Simulation summary

At the PBEsol level, the B2 PdAl(110) surface (d_slab = 6.5 Å) (remark: doubtful: it includes the strain energy of another functional's geometry) shows a γ_surf of 1.55 J/m².
At the PBE level, the rhombohedral InAlP2(11-20) surface (R3m) (d_slab = 8.0 Å) (remark: doubtful: it includes the strain energy of another functional's geometry) shows a γ_surf of 0.68 J/m².
At the vdW-DF-C09 level, the orthorhombic TiGeSi(010) surface (Imm2) (d_slab = 8.7 Å) (remark: doubtful: it includes the strain energy of another functional's geometry) shows a γ_surf of 1.91 J/m².
At the r2SCAN level, the rhombohedral BaMgC2O6(11-20) surface (R-3m) (d_slab = 10.2 Å) (remark: doubtful: it includes the strain energy of another functional's geometry) shows a γ_surf of 0.90 J/m².